When Mg3Se2Te in Imm2 is calculated with GGA-PBEsol, the static relative permittivity is 8. When 21R-SiC in R3m (+3.6% uniaxial strain along [1-100], other dimensions held) is calculated with GGA-PBEsol, the static relative permittivity is 11. When unstrained SiC (phase not stated) is measured, the static permittivity is 9.8 (approximate).